DFT results

Crystal, Symmetry, Case, Method, Remark, Substitutional energy [eV]
CdSiCTe, P3m1, "gallium substituting for silicon, substitution level 1/9", PBEsol, -, -0.39
Sn₂S₂SeTe, P3m1, "antimony substituting for tellurium, substitution level 1/4", LDA, doubtful: it includes the strain energy of another functional's geometry, 0.15
InGa₂AsSb₂, P3m1, "selenium substituting for antimony (next to 1 Ga and 3 In), substitution level 1/8", PET-OMat-S (machine-learned potential), -, -0.91
lutetium scandium fluoride LuSc₂F₉, Cmmm, "bismuth substituting for scandium, substitution level 1/4", PET-OMat-S (machine-learned potential), -, 6.49
InAl2Sb3, P1, "Ge substituting for Al (site 4 of 4), 1 in 8", PET-MAD-S 1.6 (machine-learned potential), -, 0.96
aluminium oxide (Al₂O₃), R3m, "silicon substituting for aluminum (6-fold site), substitution level 1/14", r²SCAN, -, 5.29
zeta′-Au₅Sn, -, "germanium substituting for tin, substitution level 1/4", PBE, doubtful, 0.46
A15 Mo₃Ga, -, "zinc substituting for gallium, substitution level 1/8", PET-MAD-S 1.6 (machine-learned potential), -, 0.62
W2S3Se, P-3m1, "Sb substituting for Se, 1 in 6", MACE-MPA-0+D3(BJ) (machine-learned potential), -, 1.59
Al₃PAs₂, Imm2, "tellurium substituting for arsenic, substitution level 1/10", LDA, doubtful: it includes the strain energy of another functional's geometry, 1.05
Hg₃Zn₃S₅Se, P3m1, "indium substituting for zinc (site 3 of 3), substitution level 1/9", LDA, doubtful: it includes the strain energy of another functional's geometry, 0.85
anti-ThCr2Si2-type La₂BiO₂, -, "barium substituting for lanthanum, substitution level 1/10", PBEsol, doubtful, 1.54